Relaxed structures from a DFT study of a Ge vacancy near the interface of Al2O3 on Ge(001)

They can include metastable forms and reference structures, such as a clean host or a free molecule. Learned potentials proposed many of the starting structures, and made any amorphous part.

A periodic cell (Al104Ge191H8O180, charge -4), relaxed in HSE06:
483
Lattice="11.3521 11.3521 0 -11.3521 11.3521 0 0.9681 0.4424 29.8057" pbc="T T T"
O 8.537 8.745 0.07
O -2.823 8.756 0.063
Ge -6.329 10.561 0.452
Ge 5.017 10.561 0.458
Ge -9.292 13.311 0.527
Ge 2.064 13.314 0.525
Ge -6.966 15.589 0.489
Ge 4.391 15.594 0.475
Ge -3.87 12.776 0.695
Ge 7.467 12.78 0.684
Ge -0.749 4.879 0.764
Ge 1.08 6.556 0.821
Ge -3.879 7.459 0.81
Ge 7.472 7.458 0.831
Ge -0.753 16.234 0.754
Ge 1.078 17.909 0.806
Ge -1.474 9.714 0.863
Ge -1.468 21.065 0.864
Ge -8.007 11.655 1.905
Ge 3.34 11.657 1.911
Ge -5.373 14.296 1.926
Ge 5.974 14.3 1.923
Ge 0.309 14.393 1.939
Ge 0.317 3.043 1.951
Ge 3.08 5.753 1.972
Ge -5.502 8.801 2
Ge 5.847 8.805 2.009
Ge 3.078 17.106 1.957
Ge -2.506 5.862 2.107
Ge 0.246 8.489 2.081
Ge -2.504 17.209 2.112
Ge 0.252 19.839 2.076
Ge -2.566 11.423 2.198
Ge 8.787 11.43 2.182
Ge -9.597 10.13 3.241
Ge 1.758 10.122 3.249
Ge -6.878 7.26 3.342
Ge -1.059 1.557 3.402
Ge -4.014 4.416 3.378
Ge 4.473 7.264 3.356
Ge -1.055 12.906 3.404
Ge -4.017 15.769 3.382
Ge 1.768 4.325 3.491
Ge -6.721 12.955 3.503
Ge 4.634 12.955 3.504
Ge 1.769 15.672 3.475
Ge -1.163 7.241 3.632
Ge -4.003 10.011 3.559
Ge 7.35 10.025 3.555
Ge -1.162 18.597 3.627
Ge -2.542 2.987 4.797
Ge -5.413 5.863 4.799
Ge 5.937 5.856 4.808
Ge -8.262 8.689 4.78
Ge 3.083 8.681 4.8
Ge -10.981 11.497 4.808
Ge 0.364 11.486 4.808
Ge -2.55 14.331 4.793
Ge 0.322 5.765 4.899
Ge -5.368 11.496 4.922
Ge 5.981 11.494 4.929
Ge -8.179 14.311 4.929
Ge 3.162 14.303 4.923
Ge 0.317 17.109 4.882
Ge -2.574 8.658 4.997
Ge -2.578 20.01 4.991
Ge -1.13 4.367 6.279
Ge 4.554 4.444 6.291
Ge -3.995 7.199 6.326
Ge 1.703 7.246 6.288
Ge -6.829 10.063 6.259
Ge -1.079 10.093 6.286
Ge 4.526 10.058 6.268
Ge -9.618 12.898 6.315
Ge -3.929 12.922 6.292
Ge 1.751 12.863 6.311
Ge 7.427 12.925 6.288
Ge -1.133 15.717 6.267
Ge 4.568 15.779 6.27
Ge -4.013 18.569 6.327
Ge 1.704 18.601 6.254
Ge -1.097 21.466 6.274
Ge 0.31 2.999 7.724
Ge -2.517 5.804 7.713
Ge 3.143 5.839 7.733
Ge 5.909 8.635 7.727
Ge -5.405 8.665 7.697
Ge 0.284 8.651 7.733
Ge 3.126 11.423 7.742
Ge -8.201 11.472 7.716
Ge -2.505 11.505 7.709
Ge 8.842 11.512 7.724
Ge -5.372 14.349 7.692
Ge 0.282 14.3 7.687
Ge 5.981 14.346 7.694
Ge -2.552 17.133 7.692
Ge 3.137 17.186 7.687
Ge 0.28 20.003 7.692
Ge -1.106 1.584 9.138
Ge -3.93 4.378 9.109
Ge -6.808 7.247 9.114
Ge -3.947 10.065 9.115
Ge 7.37 10.074 9.103
Ge -6.793 12.919 9.13
Ge -1.097 12.899 9.149
Ge 4.573 12.881 9.104
Ge -3.954 15.738 9.131
Ge 1.707 15.742 9.098
Ge -1.15 18.575 9.12
Ge 1.705 21.417 9.1
Ge 1.653 4.486 9.186
Ge -1.052 7.141 9.18
Ge 4.454 7.317 9.197
Ge 1.788 9.955 9.178
Ge 3.113 2.992 10.532
Ge 5.935 5.818 10.47
Ge -2.515 8.625 10.514
Ge 8.764 8.634 10.548
Ge 0.332 11.432 10.49
Ge 11.685 11.51 10.522
Ge -2.551 14.301 10.546
Ge 3.104 14.273 10.515
Ge 0.293 17.161 10.549
Ge 6.007 17.186 10.484
Ge 3.103 20.001 10.518
Ge -5.33 11.525 10.55
Ge 5.967 11.472 10.581
Ge 8.82 14.336 10.568
Ge 0.575 6.087 10.821
Ge 2.798 8.328 10.802
Ge 4.405 9.973 11.788
Ge 4.572 15.739 11.815
Ge -1.023 4.417 11.863
Ge 4.5 4.471 11.919
Ge -1.024 9.994 11.914
Ge -6.829 10.091 11.883
Ge 10.222 10.113 11.872
Ge 1.702 1.558 12.016
Ge -3.961 7.219 11.967
Ge 7.314 7.197 11.963
Ge 1.709 12.825 11.984
Ge 7.43 12.897 11.997
Ge -1.117 15.701 11.956
Ge 1.694 18.618 11.981
Ge -3.908 12.908 12.05
Ge 2.876 6.042 12.937
Ge 0.543 8.503 13.113
Ge -2.463 5.771 13.323
Ge -5.459 8.682 13.309
Ge 5.802 8.652 13.293
Ge -2.373 11.408 13.348
Ge -5.422 14.425 13.321
Ge 5.947 14.39 13.309
Ge -2.567 17.101 13.349
Ge 3.186 17.121 13.256
Ge 0.172 2.911 13.437
Ge 3.147 11.37 13.392
Ge -8.186 11.455 13.409
Ge 8.928 11.49 13.416
Ge 0.252 14.225 13.41
Ge 0.258 20.123 13.354
Ge 1.805 4.396 14.5
Ge 4.412 7.084 14.633
Ge -1.103 7.37 14.611
Ge -3.992 10.111 14.64
Ge 7.313 10.068 14.578
Ge 4.644 12.829 14.688
Ge 1.813 15.66 14.65
Ge 4.494 18.558 14.744
Ge -1.19 18.656 14.668
Ge 1.599 10.048 14.834
Ge -6.692 12.89 14.767
Ge 7.486 15.671 14.757
Ge -3.892 15.622 14.866
Ge 1.65 21.505 14.902
Ge -1.03 12.769 15.005
Ge 10.122 12.966 15.107
Ge 0.41 5.895 15.796
Ge 0.409 17.25 15.811
Ge 2.95 2.808 15.989
Ge -5.071 6.041 15.98
Ge 6.238 6.074 15.953
Ge -2.763 8.551 16.012
Ge 8.527 8.571 16.03
Ge 6.443 11.845 15.956
Ge -4.814 11.96 15.982
Ge 2.829 8.328 16.106
Ge 3.13 14.131 16.104
Ge 2.786 19.709 16.138
Ge -2.992 13.694 16.169
Ge 7.949 13.808 16.355
Ge 0.539 0.412 16.552
Ge 0.731 11.686 16.558
O -3.896 7.239 16.676
O 7.446 7.233 16.697
O 1.516 7.049 16.812
O 1.492 18.422 16.81
H -0.279 5.223 17.009
H -0.3 16.57 17.001
O 1.711 1.875 17.073
O 1.805 13.252 17.102
H 5.915 11.471 17.328
O -2.246 9.455 17.39
O 9.088 9.474 17.386
H -5.224 11.598 17.4
O 6.387 14.49 17.384
O 3.375 3.635 17.534
O -7.776 9.102 17.471
O 3.58 9.092 17.462
O -5.169 14.637 17.517
O 3.599 14.9 17.644
O 5.643 5.928 17.668
O 5.782 17.19 17.712
O -2.616 13.801 17.931
O 0.351 10.993 18.097
O 8.708 13.667 18.052
O 0.336 22.319 18.074
O -4.88 9.145 18.189
O 6.473 9.162 18.214
Al -6.39 15.652 18.164
Al 5.256 15.57 18.386
Al 1.8 3.14 18.534
Al 0.978 6.747 18.547
Al -4.747 7.342 18.51
Al 6.584 7.35 18.511
Al 1.858 14.496 18.558
Al 0.978 18.094 18.562
Al -6.568 9.168 18.676
Al 4.772 9.167 18.674
O 1.68 5.095 18.845
O 1.702 16.443 18.786
Al -4.351 13.827 18.875
O 0.045 3.059 18.979
Al -3.014 9.344 18.978
Al 8.337 9.348 18.984
Al 7.047 13.752 18.959
O 0.083 14.403 18.965
O 1.245 8.296 19.203
O 5.786 12.615 19.224
O -5.576 12.65 19.246
O 1.248 19.65 19.196
O -0.608 6.189 19.33
O -0.61 17.546 19.318
O -3.223 7.553 19.39
Al 0.339 9.76 19.375
O -3.233 18.908 19.387
Al 0.33 21.106 19.365
Al -1.478 13.568 19.484
Al 9.855 13.573 19.525
O -6.293 7.672 19.566
O 5.058 7.68 19.578
O 6.609 15.286 19.741
O 4.445 4.686 19.782
O -1.294 9.146 19.842
O 4.37 16.126 19.824
O -1.301 20.491 19.838
O -6.902 10.391 19.907
O 4.458 10.381 19.922
Al -0.138 4.575 20.032
O 7.714 10.64 20.049
Al -0.181 15.909 20.012
O -3.665 10.599 20.059
O -3.151 13.114 20.117
O -4.436 15.165 20.092
O 2.498 2.992 20.187
Al -5.325 11.293 20.198
Al 6.031 11.27 20.201
O 2.505 14.362 20.218
Al 2.749 4.884 20.316
Al -1.568 7.418 20.312
O 8.109 13.228 20.335
Al 2.704 16.274 20.308
Al -1.586 18.762 20.318
O -1.034 12.036 20.559
O 10.261 12.046 20.552
O -1.621 15.075 20.607
O -1.584 3.733 20.678
O 1.38 10.667 20.695
O 1.353 22.031 20.684
O 2.987 6.522 21.079
Al -8.255 10.47 21.066
Al 3.11 10.459 21.083
Al -5.704 15.762 21.148
Al 5.618 15.777 21.125
O 2.948 17.912 21.087
Al 4.519 18.836 21.245
O 1.08 4.92 21.293
Al 4.538 7.491 21.261
Al -2.765 11.69 21.256
Al 8.547 11.659 21.337
Al -3.181 14.558 21.322
O 1.048 16.301 21.25
Al 0.307 11.775 21.641
Al 11.622 11.779 21.636
Al 8.393 14.47 21.582
O 5.629 6.109 21.687
O -0.174 7.339 21.712
O 5.651 17.474 21.696
O -0.205 18.701 21.719
O -2.576 6.981 21.816
O -2.594 18.315 21.821
Al 2.711 2.391 21.854
Al 1.41 6.571 21.905
Al 2.74 13.741 21.862
Al 1.375 17.936 21.908
O -7.837 8.988 21.994
O 3.516 8.972 22.004
O -5.148 11.477 21.983
O 6.26 11.49 21.983
O -7.928 12.001 22.006
O 3.458 11.995 22.006
O -5.113 8.507 22.114
O 6.241 8.466 22.135
O 4.574 14.642 22.06
O -6.824 14.684 22.054
O 0.961 1.886 22.308
Al 7.062 6.912 22.301
Al -4.281 6.981 22.271
O 0.996 13.229 22.319
O 7.265 15.568 22.332
O -2.743 13.112 22.421
O -4.067 15.645 22.436
O -2.846 10.377 22.64
O 8.797 13.022 22.56
O 8.496 10.33 22.671
Al -1.308 7.107 23.041
Al 4.911 11.937 23.049
Al 6.757 9.845 23.097
Al -4.594 9.9 23.057
O -0.068 10.892 23.15
O 11.271 10.881 23.145
Al -6.478 11.934 23.056
Al -1.333 18.436 23.052
O 2.563 3.235 23.493
O 2.583 14.596 23.493
O 1.72 6.68 23.57
O 1.689 18.017 23.572
Al -7.494 9.059 23.749
Al 3.852 9.057 23.76
Al -7.068 14.819 23.802
Al 4.303 14.799 23.803
O -3.968 6.438 23.944
Al -1.602 10.27 23.934
O -6.252 10.372 23.88
O 5.108 10.365 23.859
Al 0.889 2.684 24.033
Al 9.757 10.239 23.954
Al 0.894 14.03 24.027
O -3.982 17.803 23.994
Al -2.542 13.216 24.12
Al -4.246 15.936 24.147
Al 7.111 15.937 24.085
O -0.973 5.794 24.227
O -1.348 8.471 24.152
O -0.993 17.127 24.238
O -1.353 19.798 24.171
O -6.539 13.181 24.289
O 4.832 13.165 24.302
Al 8.863 13.182 24.269
O -1.059 2.888 24.406
O 4.416 7.598 24.415
O -1.08 14.223 24.36
O 4.414 18.937 24.386
O 7.37 14.107 24.548
O -6.072 16.122 24.548
O 5.303 16.115 24.521
O -8.77 10.012 24.626
O 2.586 10.018 24.637
Al 1.045 10.914 24.56
O -4 14.097 24.605
Al 1.042 22.257 24.551
Al 0.773 5.926 24.714
Al 0.749 17.261 24.719
O -4.212 9.13 24.804
O 7.132 9.126 24.842
O -2.331 11.623 24.921
O 1.306 1.227 25.041
O 9.032 11.561 24.976
O 1.315 12.587 25.051
O 0.853 4.238 25.17
O 0.847 15.57 25.164
Al -3.724 7.482 25.349
Al -1.41 4.392 25.372
Al 7.628 7.481 25.389
Al -1.433 15.706 25.358
Al 4.895 17.684 25.432
Al 4.896 6.339 25.452
O -3.19 4.697 25.649
O -0.14 10.067 25.573
O -0.139 21.41 25.574
O -3.2 16.042 25.695
Al -0.645 8.263 25.916
Al -0.646 19.604 25.93
Al -6.182 12.826 26.029
Al 5.177 12.812 26.045
O 0.665 6.991 26.124
O -4.779 11.738 26.137
O 0.66 18.335 26.125
Al -4.938 9.988 26.23
O 6.582 11.725 26.167
Al 6.414 9.974 26.273
Al -8.107 10.15 26.347
Al -4.054 14.564 26.346
Al 7.31 14.576 26.297
O -2.319 7.647 26.384
Al 3.24 10.147 26.363
O -7.64 11.94 26.44
O -2.315 18.996 26.413
O -5.016 6.882 26.453
O 6.331 6.891 26.487
O 3.716 11.937 26.454
O 2.742 3.101 26.661
O 3.762 5.877 26.733
Al -2.953 11.698 26.667
Al 8.4 11.665 26.707
Al -9.241 12.793 26.745
O 2.751 14.453 26.663
O 3.761 17.226 26.716
Al 2.116 12.795 26.758
O -5.711 14.321 26.817
O 5.677 14.31 26.803
Al 0.9 3.835 26.946
O -6.475 9.609 26.925
O 4.87 9.61 26.95
O 8.521 13.484 26.871
Al 0.892 15.178 26.943
O 2.755 19.863 26.949
O -0.911 4.048 27.033
O 2.752 8.509 26.964
O -2.883 13.486 26.997
O -0.918 15.37 27.018
O -9.664 10.974 27.21
O 1.689 10.972 27.215
Al 2.136 6.837 27.269
O -3.435 9.98 27.277
O 7.912 9.962 27.319
Al 2.134 18.194 27.256
Al -0.091 10.566 27.419
Al -0.09 21.918 27.426
O 0.57 2.163 27.47
O -1.363 11.74 27.517
O 0.581 13.514 27.493
Al 3.442 4.349 27.621
O -0.655 8.905 27.633
O 9.98 11.733 27.562
Al 3.423 15.714 27.623
O -0.646 20.256 27.642
Al -1.224 13.61 27.768
Al 10.13 13.62 27.75
O 1.744 16.449 27.839
O 1.755 5.092 27.851
Al -2.386 8.681 27.917
Al 8.978 8.668 27.949
Al -4.963 6.83 28.264
Al 6.384 6.833 28.292
Al 3.863 8.615 28.435
Al 3.872 19.969 28.414
O -3.363 7.484 28.882
H -5.787 10.51 28.901
H 5.549 10.505 28.911
O -5.122 16.556 28.892
O 6.237 16.557 28.877
O -3.362 18.825 28.907
O 2.534 7.325 28.974
O -6.115 7.794 29.038
Al -9.223 11.047 28.979
Al 2.119 11.047 28.987
O -8.772 12.722 28.996
O 2.591 12.717 28.997
O 2.537 18.679 28.959
O 5.234 7.802 29.065
H -0.352 5.032 29.193
H -0.363 16.392 29.186
O 0.403 10.788 29.283
O 0.417 22.132 29.286
O 3.946 3.773 29.365
O -8.056 9.931 29.421
O 3.281 9.929 29.438
O -1.72 13.915 29.444
O 9.571 13.94 29.4
O 3.944 15.133 29.356
O -4.047 12.101 29.715
O 7.294 12.102 29.7
